DFT results

A neutral I vacancy in Tl2SeI4 [I4/mmm] (28-atom cell) was studied in HSE12s, where its calculated largest energy gap near the Fermi level equals 1.548 eV, its calculated energy gap between occupied and unoccupied states equals 1.548 eV, its total magnetization of the cell equals 1 μ_B and its maximum site-projected spin moment equals 0.427 μ_B.

A (100) film of Rh6CoPt2 (about 11 Å thick (on the ordered crystal's own axes), with Ru for the outermost Rh) was studied in HSE06, where its calculated VBM–CBM gap equals 0.0 eV.